First-principles data

The band of the rock of CH3 bonded to N (the 3rd highest in wavenumber of 3 such; 2 modes per cell) at the reacting site before the step O-Hf(C5H5)(NMe2)(OH)* + H2O → O-Hf(C5H5)(OH)2* + HNMe2 (earlier: HfCp(NMe2)3 binds at O-H and loses NMe2 as HNMe2, then H2O replaces the grafted group's NMe2 with OH, releasing HNMe2) on α-cristobalite SiO2(101) surface with 4.9 single silanol groups per nm² (A_cell = 1.6 nm²) was studied in DFT (PBEsol) (remark: not checked against measurements; rough, from few k-points), where its infrared intensity (per cell, summed over both in-plane directions) equals 3.0 km/mol.